Calculated properties

With TASK, we obtain for an In-site vacancy near the interface of Al2O3 atop In-terminated InP(001) (depth 3.5 Å into InP from interface 1 (top cation-terminated InP(001)/Al2O3 interface), bonded to 4 P) (remark: one site in one model; a metastable level in HSE06; includes a wider rearrangement of the stack; the same calculation in HSE06 missed its lab check) a trap energy E_T − E_V for the -1/-2 transition, with respect to the InP valence band of 1.27 eV.
Calculations on a Mg–vacancy defect pair (MgAl–VO) in rhombohedral LaAlO3 (q = +1) with DFT-r2SCAN (remark: such values missed their lab check, which had only other elements) yield an initial-state chemical shift of the lanthanum 3d binding energy for one atom 3.9 Å from the centre of the defect, referenced to the perfect lattice of 0.23 eV.
Calculations on V_O with NH added near the interface of m-HfO2(001) on a-SiO2 (0.7 Å from interface 1, on the monoclinic HfO2 side) with TASK (remark: one site in one model; the passivant doesn't stay bonded at the defect; the same calculation in HSE06 missed its lab check) yield a height of the +3/+2 charge-state transition level above the valence band maximum of monoclinic HfO2 of 1.00 eV and a height of the 0/-2 charge-state transition level above the valence band maximum of monoclinic HfO2 of 4.61 eV.
With PBEsol on rescaled r²SCAN geometries, we obtain for an unsupported 0.95-nm-thick nanosheet with (110) faces, made of ScAl (space group Pm-3m) (4-atomic-layer film with current flowing along [1-10] at 300 K) (remark: not checked against measurements) a Sharvin conductance per width G_Sh/W at a Fermi-level offset of -0.2 eV of 3.91 G₀/nm, a Sharvin conductance per width G_Sh/W at a Fermi-level offset of -0.1 eV of 4.51 G₀/nm, a Sharvin conductance per width G_Sh/W at a Fermi-level offset of +0.1 eV of 5.00 G₀/nm and a Sharvin conductance per width G_Sh/W at a Fermi-level offset of +0.2 eV of 5.84 G₀/nm.
With rev-vdW-DF2, we obtain for CH3CHCH adsorbed on the Al-terminated NiAl(100) surface a net Bader charge of the adsorbate of -2.01 e, a ΔΦ_ads at an area of 1.0 nm² per adsorbate of -0.13 eV and a highest adsorbate normal-mode frequency (harmonic approximation) of 2977 cm^-1.
With rev-vdW-DF2, we obtain for an ordered monolayer of the amine C10H6F17N (R-NH2 → RNH2*, R = 1H,1H,2H,2H-perfluorodecyl) on pristine (111) facet of Al (3.63 molecules per square nanometre, with 1 in the computational cell) (remark: not checked against measurements) a substrate work function before coating of 4.27 eV.
Calculations on the gas-phase protolysis RuF5 + CH3OH → Ru(CH3O)F4 + HF with CCSD(T)//ωB97X-D3(BJ) (remark: the same calculation in ωB97M-V missed its lab check on transition metals' reaction enthalpies) yield a reaction enthalpy ΔH_r (298 K) of -86.7 kJ/mol.
With DFT-r2SCAN, we obtain for Sn at the coincidence boundary between Mo (110) and Ti (0001) (on the most compressed Mo site, 1 solute/1.05 nm², 15:14 surface cells, twisted by 0.4°, Ti strained by 1.4% and -0.6% in plane) (remark: not checked against measurements; an idealized interface, with no sites tried inside the Ti; the partner has distorted; a lower, rearranged form isn't counted) a solute binding energy relative to a substitutional site in bulk Mo, negative if bound of 0.20 eV.